Simulation summary

Task: estimate the ωB97M-V//ωB97X-D3(BJ) result for gaseous Se(OtBu) (name: (tert-butoxo)selenium) (remark: not checked against measurements).
Answer: EA_ad 1.77 eV

Task: estimate the transition-state theory on r2SCAN+rVV10 result for tetrakis(tert-butoxo)hafnium adsorbed on a full inhibitor layer of ethanol (bound by EtOH + OH* → C2H5O* + H2O; 5.9 per nm²) on a-HfO2 with an OH site density of 6.7 sites/nm² (1.19 nm² cell) (remark: not checked against measurements; crowded by its periodic images; one patch of a glass that a learned potential made; with estimated vibrations).
Answer: Arrhenius E_a for molecular desorption at 250 °C 0.87 eV, log10(A_des / s⁻¹) for molecular desorption at 250 °C 20.8, lg(k_des/s⁻¹), molecular desorption, T = 150 °C 10.4 and lg(k_des/s⁻¹), molecular desorption, T = 250 °C 12.5

Task: estimate the ωB97M-V//ωB97X-D3(BJ) result for the O⁻ + Nb(OH)2⁺ ion-pair channel of gas-phase NbO(OH)2 under electron impact (remark: not checked against measurements; unsure, as CCSD(T) disagrees).
Answer: reaction threshold energy from thermochemistry at 0 K 12.64 eV

Task: estimate the PBEsol at r2SCAN's lattice result for the C-K pair (C_O–K_i) in alpha-quartz SiO2 (charge 0, C1 symmetry, local vibrational mode: the highest of 2, in a phonon gap) (remark: its lab check passed, but had no case like this).
Answer: ω_harm 971 cm⁻¹

Q: What does B3LYP-D4/C-PCM give for the third intermediate in the aqueous cleavage of the Si-O bond of SiF3-OSi(CH3)3 (a cluster model of a silylated oxide or low-k film) by water (3 further explicit waters, in pure water, associative path; at this point: adduct)?
A: The distance between the central Si and the leaving O is 1.829 Å.

Q: What does r2SCAN on HSE06 geometries give for an Ag substitutional on Zn in ZnO (charge 0, spin 1/2, about C3v symmetry, nucleus: Zn with 4 O at 1.96 to 2.00 Å, 3.26 Å from the atom with the most spin, mean of 3 alike)?
A: The eQV_zz/h (⁶⁷Zn) is 8.04 MHz and the integrated spin magnetization in the atom's Voronoi volume is 0.004 electrons.

Q: What does LAK on r2SCAN geometries give for an O atom (bonded to 2 In and 2 Zn; 2.96 Å from the defect) at interstitial H (charge -1; as a hydroxyl; nearest metals Ga at 2.6 Å, Ga at 2.7 Å, Zn at 2.8 Å, In at 2.9 Å and In at 3.0 Å) in amorphous InGaZnO4 with a low mass density of 5.53 g cm⁻³ (remark: such values missed their lab check; a learned potential made the glass; metals trap two of the electrons, and in HSE06 such forms are almost never as stable as charge +1; includes a lasting rearrangement of the glass)?
A: The C_Q(¹⁷O) is 2.27 MHz.

Task: estimate the rev-vdW-DF2 result for a layer of adsorbed PF3 on the Si-terminated IrSi(011) slab (axes labelled so that b < a < c) (1.57 nm² cell) (remark: not checked against measurements).
Answer: mean adsorption energy per adsorbate at 0.6 per nm² (negative values mean binding) -1.30 eV, mean adsorption energy per adsorbate at 1.3 per nm² (negative values mean binding) -1.31 eV, mean adsorption energy per adsorbate at 1.9 per nm² (negative values mean binding) -1.31 eV, mean adsorption energy per adsorbate at 2.5 per nm² (negative values mean binding) -1.31 eV, mean adsorption energy per adsorbate at 3.2 per nm² (negative values mean binding) -1.24 eV and mean adsorption energy per adsorbate at 3.8 per nm² (negative values mean binding) -1.19 eV

Task: estimate the RPBE//rev-vdW-DF2 result for the step in which adsorbed AlH3Cl and adsorbed NiCl react to give adsorbed AlH2Cl and adsorbed NiHCl on Al/Ni-terminated NiAl(110) (remark: this method puts whole depositions too far uphill).
Answer: surface reaction energy ΔE, each adsorbate in its own cell -0.23 eV

Q: What does DD-RSH-CAM give for interstitial Mo in tetragonal BaTiO3 (P4mm) (remark: the perfect host is probably unstable at 0 K; a lower state may be missing; less sure for a partly filled d or f shell; this method missed its lab check)?
A: The trap level E_t − E_v (2+/0) is 3.51 eV and the trap depth E_c − E_t (2+/0) is 0.84 eV.

Task: estimate the HSE06 on r2SCAN geometries result for an O atom (bonded to 3 Ga; 3.87 Å from the defect) at an O vacancy (charge +2; the missing O was bonded to 3 In; nearest metals In at 2.3 Å, In at 2.5 Å, In at 2.7 Å, Ga at 3.3 Å and Ga at 3.9 Å) in amorphous phase of In-Ga-Zn-O with 1:2:1 cation stoichiometry (remark: such values missed their lab check; a learned potential made the glass).
Answer: C_Q(¹⁷O) 5.99 MHz

Task: estimate the LC-ωPBE-D3(BJ)/SMD//B3LYP-D4 result for the aqueous cleavage of the Al-O bond of Al(OH)2(H2O)-OSi(OH)3 (a cluster model of a silicate of Al) by acetic acid (3 further explicit waters, etchant at 1 mol/L, a path on which the metal first binds the new group) (remark: this method missed its lab check; the change with temperature is unreliable; the metal has fewer neighbors than in many solids, so may react far more easily than its film; the metal may hold too few waters; ωB97M-V's barriers on metals are below measured ones; forms with a further bridge, which can be much lower, were left out).
Answer: log10(k_Eyring/s⁻¹) per bond at 80 °C with 1 mol/L etchant 6.6

Task: estimate the ωB97X-D3(BJ) result for gaseous IrCp(chd) (name: (1,3-cyclohexadiene)(cyclopentadienyl)iridium).
Answer: zero point energy (ZPE) 5.770 eV

Task: estimate the ωB97X-D3(BJ) result for the gas-phase oxidative addition Pt(CH3)2(cod) + CH3OH → PtH(CH3O)(CH3)2(cod) (cod: 1,5-cyclooctadiene) (remark: the path may end in a higher isomer of the product).
Answer: partial charge on the product's platinum atom (Hirshfeld scheme) 0.51 e

Task: estimate the RPBE//rev-vdW-DF2 result for the reaction MoCpN* → MoN* + (Cp)* on Mo(111) (remark: this method puts whole depositions too far uphill).
Answer: surface reaction energy ΔE, each adsorbate in its own cell 0.49 eV

Q: What does rev-vdW-DF2 give for AlI adsorbed on the Al/Co-terminated CoAl(110) surface (remark: this method missed its lab check on binding energies)?
A: The adsorption Gibbs free energy ΔG_ads(T, p) at T = 200 °C and p = 10 Pa, harmonic approximation is -1.83 eV, the adsorption Gibbs free energy ΔG_ads(T, p) at T = 300 °C and p = 10 Pa, harmonic approximation is -1.58 eV and the adsorption Gibbs free energy ΔG_ads(T, p) at T = 400 °C and p = 10 Pa, harmonic approximation is -1.34 eV.

Task: estimate the RPA@PBEsol//r2SCAN+rVV10 result for HF on C(100)-(2×1):H with one H per dimer carbon (coverage 0.99 per nm², intact) (remark: not checked against measurements).
Answer: E_ad (negative values indicate attraction to the surface) -0.03 eV

Q: What does r²SCAN give for Mo on Cu's site in Cu2O (Pn-3m)?
A: The Bader charge on Mo for defect charge state q = +1 is 1.36 e, the Bader charge on Mo for defect charge state q = 0 is 1.21 e and the Bader charge on Mo for defect charge state q = -1 is 1.09 e.

Task: estimate the HSE06 on r2SCAN geometries result for ZnO (P63mc) with Y on 2.78% of the Zn sites (1.2×10²¹ cm⁻³) (periodic array of neutral dopants, at the undoped r2SCAN lattice, no spin-orbit coupling) (remark: not checked against measurements).
Answer: ΔE_V on doping (host-core aligned) -0.027 eV, Bloch character retained by the valence band edge 91 %, Y-projected weight of the valence-band edge 0.1 %, change in CBM energy due to doping, with the host atom cores as reference -0.106 eV, conduction-band-edge spectral weight after doping 96 % and Y character of the CBM 1.7 %

Task: estimate the rev-vdW-DF2//r2SCAN+rVV10 result for the reaction Hf(NMe2)4 → Hf(NMe2)3* + NMe2* (Hf(NMe2)4 = tetrakis(dimethylamido)hafnium) at a full inhibitor layer of thiophene (bound by thiophene → C4H4S*; 2.5 per nm²) on bare Ru(0001) slab (1.57 nm² cell) (remark: not checked against measurements).
Answer: reaction energy with the products still adsorbed, referenced to the separated reactants -0.02 eV

Q: What does r²SCAN give for interstitial O in amorphous In-Ga-Zn oxide (In:Ga:Zn = 4:2:3) (at a site where it rests at charge 0 as a peroxide ion, with O bonded to Ga at 1.89 Å, Zn at 2.09 Å, and O bonded to Ga at 2.05 Å, Zn at 2.25 Å, In at 2.40 Å) (remark: a learned potential made the glass; not checked against measurements, and a related check on crystals missed; the RPA puts such levels lower in energy; one site in one model)?
A: The trap depth E_c − E_t (0/2−) is 0.36 eV.

Task: estimate the r2SCAN+rVV10 result for GeMe4 adsorbed on hydroxylated α-Al2O3(0001), with 15.3 bridging OH per nm² (coverage 0.73 per nm², intact).
Answer: surface preparation energy (distortion to the adsorption geometry) 0.00 eV, ΔE_def of the adsorbate 0.03 eV, E_int between the deformed adsorbate and surface -0.48 eV and dispersion component of the adsorption energy from the nonlocal correlation functional -0.30 eV

Task: estimate the PBEsol result for wurtzite ZnO with Al on 12.5% of the cation sites and compensating vacancies on 6.25% of the cation sites (stress-free, one quasi-random Zn39Al6O48 cell, single domain) (remark: not checked against measurements).
Answer: piezoelectric coefficient e33 1.26 C m⁻², piezoelectric coefficient e31 -0.63 C m⁻², piezoelectric coefficient e15 -0.45 C m⁻² and e31,eff of a substrate-clamped thin film -1.24 C m⁻²

Task: estimate the PBE0-D3(BJ) result for gaseous MoO(NEtMe)4.
Answer: Mo-L bond length (L bound through O) 1.683 Å, shortest Mo-N bond in the coordination sphere of the central atom 1.965 Å, maximum Mo-N distance between the central atom and its ligands 2.019 Å, intrinsic atomic orbital charge on the central Mo 1.56 e and Bader charge of the central Mo atom 2.49 e

Q: What does HSE06 (relaxed in HSE06) give for interstitial O in amorphous Ga-Zn oxide (Ga:Zn = 2:1) (at a site where it rests at charge 0 as a peroxide ion, with O bonded to Ga at 1.89 Å, Ga at 2.00 Å, Zn at 2.45 Å, and O bonded to Zn at 1.97 Å, Ga at 2.07 Å) (remark: a learned potential made the glass; not checked against measurements, and a related check on crystals missed; one site in one model)?
A: The effective correlation energy U is -0.94 eV.

Q: What does harmonic transition-state theory on rev-vdW-DF2 give for ring opening of adsorbed cyclo[CCCHCHCH] to adsorbed CCHCHCHC on the mixed Al/Sc-terminated Al3Sc(111) surface (remark: this method missed its lab check on barriers)?
A: The log10 of the rate constant of the forward reaction in s⁻¹ at 200 °C is 1.5, the log10 of the rate constant of the forward reaction in s⁻¹ at 300 °C is 3.6, the log10 of the rate constant of the forward reaction in s⁻¹ at 400 °C is 5.2 and the 300 °C reverse rate constant, log10(k/s⁻¹) is 9.7.

Q: What does RPBE on rescaled r2SCAN geometries give for a free-standing 1.47 nm diameter [100] nanowire of RuAl (Pm-3m) (38 atoms per repeat, as Al19Ru19) (remark: functionals differ widely on its moments; another spin state competes)?
A: The Fermi-level DOS per atom is 1.03 states/(eV atom).

Q: What does PBEsol give for La,Ti-codoped polar orthorhombic (Pca2_1) ZrO2 with La on 6.25% and Ti on 3.12% of the cation sites and compensating vacancies on 1.56% of the O sites (stress-free, one quasi-random Zr29La2TiO63 cell, uniform polarization reversal with oxygen crossing the cation planes, through Pbcm) (remark: not checked against measurements)?
A: The polarisation switching barrier is 121.1 meV per formula unit, the energy difference between the reversed and initial states at fixed dopant positions is 5.1 meV per formula unit and the half the switched polarization along c is 66.5 μC cm⁻².

Task: estimate the r2SCAN ΔSCF result for the F-Ga pair (F_O–Ga_In) in c-In2O3 (charge +1, on the In site with 6 O at 2.13 to 2.23 Å, atom: Ga with 5 O at 1.90 to 2.09 Å, part of the defect) (remark: such values missed their lab check, which had only other elements).
Answer: Ga 2p XPS chemical shift vs. Ga on the In site (q = 0) 0.56 eV, initial-state Ga 2p binding-energy shift with respect to the Ga_In defect with charge 0 0.58 eV and final-state screening term in ΔE_B(Ga 2p) relative to Ga_In(q = 0) -0.02 eV

Task: estimate the r2SCAN+rVV10 result for a surface Ti atom (bonded to H and 5 N; 0.1 Å below the adsorbate-free surface's top heavy atom; one of 2 alike) beside intact adsorbed trisilylamine on bare TiN(100) (coverage 0.86 per nm²) (remark: at best metastable, as a reacted form is lower).
Answer: Ti–H bond length 1.98 Å, Ti-N bond length (min) 2.03 Å and length of the longest titanium–nitrogen bond 2.21 Å

Q: What does r2SCAN on HSE06 geometries give for a Hf substitutional on Si in beta-Si3N4 (charge -1, spin 1/2, about Cs symmetry, nucleus: N with 3 Si at 1.72 to 1.76 Å, 3.19 Å from the atom with the most spin)?
A: The ¹⁴N NQCC is -1.99 MHz and the integrated spin magnetization in the atom's Voronoi volume is 0.066 electrons.

Q: What does HSE06 on r2SCAN geometries give for a Ga atom (neighbours O at 1.88, 1.90 and 1.90 Å; H at 2.13 Å; nearest metal Zn at 2.72 Å; 1.7 Å from the defect) with the most spin in its sphere at an O vacancy holding one H (charge 0; as H on metal; the missing O was bonded to 1 Ga and 2 Zn; nearest metals Ga at 1.7 Å, Zn at 1.8 Å, Zn at 2.2 Å, Zn at 2.6 Å and Ga at 3.2 Å) in amorphous In-Ga-Zn oxide (In:Ga:Zn = 1:3:6) (remark: not checked against measurements; a learned potential made the glass; this method's Ga and In couplings were 30 to 70% too small in two measured radicals; the isotropic part lacks core polarization; this form is never the stable one in HSE06)?
A: The a_iso for ⁶⁹Ga is 2340 MHz, the ⁶⁹Ga principal hyperfine coupling (smallest in magnitude) is 2273 MHz, the ⁶⁹Ga hyperfine tensor eigenvalue of second-largest magnitude is 2274 MHz and the principal ⁶⁹Ga hyperfine coupling constant of largest magnitude is 2474 MHz.